formula & case & method & remark & result \\
\hline
fluorinated β-Ga2O3(010), with 11.6 F per nm² & reaction Ga* + F* + CH3COOH(g) → Ga(CH3COO)* + HF(g) at a top Ga atom (originally bonded to 3 F and 2 O), 1.37 nm² cell & ωB97M-V//r²SCAN+rVV10 & not checked against measurements; the surface is metastable, as it has a lower form & reaction energy of the ligand's uptake -1.19 eV \\
amorphous InGaZnO4 of low density (4.75 g/cm³) & O atom (neighbours Zn at 1.90 Å (which has 3 O), Ga at 1.94 Å (4 O), Zn at 1.98 Å (4 O), In at 2.48 Å (6 O)), defect-free, quenched sample 2, 1 eV broadening, energy scale calibrated to ZnO's measured peak & LAK with a full core hole on r²SCAN geometries & such values missed their lab check; a learned potential made the glass & onset of the O K-edge absorption (where the cross-section reaches 0.25 Mb) 532.13 eV; centroid of the O K-edge absorption (over 528 to 548 eV) 538.29 eV; peak energy of the O K-edge absorption (1st of 3 peaks) 534.4 eV; peak energy of the O K-edge absorption (2nd of 3 peaks) 536.6 eV; peak energy of the O K-edge absorption (3rd of 3 peaks) 545.4 eV \\